Computed values

Within ωB97M-V/SMD//B3LYP-D4, the aqueous Si(SiH3)3–Cl + H2O reaction (Si–Cl cleavage, cluster model of Si following a halogen etch) (no extra explicit waters, [etchant] = 1 mol/L, direct path with no adduct formed) (remark: this method missed its lab check) is found to have an electronic energy of the pre-reaction complex with respect to the separated reactants of -15.1 kJ/mol, a transition-state electronic energy relative to separated reactants, Si-O bond making, Si-Cl scission and H transfer of 68.7 kJ/mol and an electronic energy of the product complex relative to the isolated reactants of 17.3 kJ/mol.

The etch step (*Ge)SiF3 + HF(g) + H2O(g) → *GeH + H2O(g) + SiF4(g) (HF breaking the last Si-Ge back bond, with H2O as the proton's relay) on H-Ge(111) surface with each top Ge atom singly terminated (in-plane cell area of 1.25 nm²) was studied in r2SCAN+rVV10 (remark: other bonds change too), where its ZPE correction to the activation energy from the adsorbed state equals -0.11 eV, its zero-point energy correction to the TS energy with respect to the isolated reactants equals 0.06 eV and its ZPE correction to the reaction energy (separated reactants → separated products) equals 0.02 eV.

Within ωB97M-V/SMD//B3LYP-D4, HF attack on a Si(GeH3)(SiH3)(OH)-GeH3 cluster representing SiGe with Si–Ge bond rupture in aqueous medium (3 additional explicit water molecules, 1 M etchant, associative mechanism) (remark: this method missed its lab check; ωB97M-V's barriers for Ge and SiGe are far above those from measured etch rates) is found to have a gas-phase electronic component of the free-energy barrier at 25 °C of 61.2 kJ/mol, a continuum solvation component of the Gibbs free energy barrier at 25 °C of -45.2 kJ/mol, a ΔZPE term of the free-energy barrier ΔG‡ at 25 °C of 4.4 kJ/mol, a thermal enthalpy contribution to ΔG‡ at 25 °C of -0.1 kJ/mol and a −TΔS‡ at 25 °C of 51.7 kJ/mol.

Al on Ga's site next to F on N's site in wurtzite GaN in P63mc (charge 0, atom: F with 1 Al at 1.75 Å and 1 Ga at 2.00 Å, part of the defect) was studied in HSE06 ΔSCF on r2SCAN geometries (remark: such values missed their lab check, which had only other elements), where its F 1s core-level binding energy shift relative to substitutional F on the N site in charge state +2 equals -1.41 eV.

Within r2SCAN on HSE06 geometries, Sc_Si in beta-Si3N4 (charge state 0, total spin 1/2, point group approx. Cs) is found to have a total net spin on nitrogen atoms of 1.01 electrons, a total net spin on scandium atoms of -0.01 electrons and a total net spin on silicon atoms of 0.00 electrons.

Within TASK on r2SCAN+rVV10 geometries, a short-circuited W(110)/Hf0.5Zr0.5O2(001)/W(110) capacitor with a polar Pca2_1 film (8 cation planes thick, ordered alloy, bcc W strained to fit the film, abrupt single-domain model, polarization counted from cubic fluorite, with Ru in place of the metal of the electrode's first plane at its top interface, at the bottom electrode) (remark: the same calculation in r2SCAN+rVV10 missed its lab check; an electrode reconstructed; includes any change in the interface's bonding) is found to have a change in the interfacial barrier EC − EF on ferroelectric switching (P away from minus toward the electrode) of -0.44 eV.

The band of the Hf-O stretch of OH bonded to Hf (mixed with the motion of the slab's own bonds; the higher in wavenumber of 2 such; one mode per cell) at the reacting site before the step O-H* + O-Hf(OH)3* → (O)2Hf(OH)2* + H2O (earlier: HfCl4 binds at O-H and loses Cl as HCl, then H2O replaces the grafted group's Cl with OH, releasing HCl (three times)) on amorphous SiO2 with 4.1 OH per nm² (1.5 nm² cell) was studied in r2SCAN+rVV10 (remark: such values missed their lab check in r2SCAN+rVV10; one small patch, and a learned potential made the glass; less sure, as it couples to atoms that were held), where its band position (harmonic approximation) equals 709 1/cm and its harmonic frequency with H replaced by D equals 689 1/cm.

The reaction Sr-O + NH3 → Sr-NH2 + H-O of one molecule with one Sr-O bond in amorphous SrTiO3 (at one 2.41 Å bond picked for a low transition state, with the attacked Sr bonded to 7 O, and the leaving O to 2 Ti and 1 Sr at angles of 106° and 159° to the bond) was studied in r2SCAN+rVV10 (remark: this method missed its lab check on reaction energies; a learned potential made the glass; other bonds change too; the search is unsure in glasses with a metal; the attacked bond doesn't fully break), where its net reaction energy E_rxn (reference: molecule in vacuum and empty glass matrix, negative values favorable) equals 0.19 eV.

An In atom (bonded to 5 O; to 6 O without the defect; 2.18 Å from the defect) at an O vacancy (charge 0; the missing O was bonded to 4 In; nearest metals In at 1.8 Å, In at 1.9 Å, In at 2.2 Å, In at 2.9 Å and In at 3.5 Å) in In2O3 (amorphous) was studied in r²SCAN (remark: not checked against measurements; a learned potential made the glass; it may ionize in a larger cell; with the core hole its sign may differ), where its initial-state contribution to the In 1s binding energy shift from the average over In atoms in the defect-free film equals 0.61 eV and its In 1s binding energy shift without final-state effects, relative to the same atom in the absence of the defect equals 0.36 eV.

An O atom (bonded to 2 In and 1 Zn; 2.14 Å from the defect) at interstitial H (charge -1; as a hydroxyl; nearest metals Zn at 2.3 Å, Zn at 2.5 Å, In at 2.8 Å, Zn at 3.3 Å and In at 3.3 Å) in amorphous indium-zinc oxide (1:1 In:Zn) was studied in r²SCAN (remark: such values missed their lab check; a learned potential made the glass; it may ionize in a larger cell; metals trap two of the electrons, and in HSE06 such forms are almost never as stable as charge +1), where its C_Q (e²qQ/h) of ¹⁷O equals 5.66 MHz and its asymmetry parameter η of the electric field gradient tensor equals 0.42.

Within harmonic transition-state theory on optB88-vdW//rev-vdW-DF2, the elementary step SiICH3* → SiCH3* + I* at the Si/Ti-terminated (0001) surface of Ti5Si3 (remark: the same calculation in rev-vdW-DF2 missed its lab check on barriers; the program warned about an electronic state; the saddle is mainly another motion than the bond's breaking) is found to have a log10 k_fwd (s⁻¹) at 200 °C of 5.4, a log10 k_fwd (s⁻¹) at 300 °C of 6.7, a log10 k_fwd (s⁻¹) at 400 °C of 7.6 and a 300 °C reverse rate constant per site at unit coverages, log10(k/s⁻¹) of -2.4.

Within G0W0@ωB97X-D3(BJ)//ωB97X-D3(BJ), gaseous PCl2(NEt2) (name: dichloro(diethylamino)phosphine) (remark: not checked against measurements) is found to have a binding energy of occupied level 16, counted from the highest, with levels of like energy grouped of 20.6 eV, a binding energy of occupied level 17, counted from the highest, with levels of like energy grouped of 21.4 eV, a binding energy of occupied level 18, counted from the highest, with levels of like energy grouped of 23.7 eV, a binding energy of occupied level 19, counted from the highest, with levels of like energy grouped of 24.6 eV, a binding energy of occupied level 20, counted from the highest, with levels of like energy grouped of 24.9 eV and a binding energy of occupied level 21, counted from the highest, with levels of like energy grouped of 25.9 eV.

V_O in amorphous In-Sn-Zn-O (In:Sn:Zn = 4:1:1 at. ratio) (avg. over sites) was studied in HSE06 (remark: a learned potential made the glass; not checked against measurements; the RPA puts such levels lower in energy; some of its traps are shallow in r2SCAN, and may ionise in a larger cell; leaves out sites that trap nothing; at some sites another trap is over 1 eV lower), where its (2+/0) CTL below the CBM equals -0.67 eV, its Ec − E(+2/0), both charge states taken after any downhill hop equals -0.84 eV and its trap depth of ε(+2/0) below the CBM, no hop between the two charge states equals -0.30 eV.

Mo(100) + 2.5 H/nm² (adsorbed on the bare surface) (cell area 0.79 nm²) was studied in RPBE//r2SCAN+rVV10 (remark: r2SCAN+rVV10 missed its lab check on level shifts; r2SCAN+rVV10's magnetism here may be an artefact), where its WF equals 4.19 eV and its work function change relative to the unmodified surface equals 0.29 eV.

Within PBEsol, the band of the symmetric C-H stretch of CH3 bonded to Si (3 modes per cell) at the reacting site after the step O-H* + SiMe3(NMe2) → O-SiMe3* + HNMe2 on InGaZnO4 (amorphous, surface OH: 6.9 nm⁻²) (simulation cell of 1.2 nm²) (remark: not checked against measurements; one small patch, and a learned potential made the glass; the product may have lower forms) is found to have an infrared intensity per cell for polarization perpendicular to the surface of 4.1 km/mol.

Within r2SCAN + harmonic transition-state theory, S diffusing interstitially in AuAl2 in Fm-3m (ground state S on an Au site with the Au atom pushed out, 1 bar each of H2S and H2, dilute limit, no compound formation) (remark: not checked against measurements; the lowest interstitial has a host atom off its site, which may take a high barrier to reach; in the undisturbed crystal it would dissolve less, bind to vacancies more strongly and perhaps move faster) is found to have a log10 P (permeability in atoms/m/s, T = 100 °C) of -15.0, a log10 P (permeability in atoms/m/s, T = 400 °C) of 1.1 and a log10 P (permeability in atoms/m/s, T = 800 °C) of 8.7.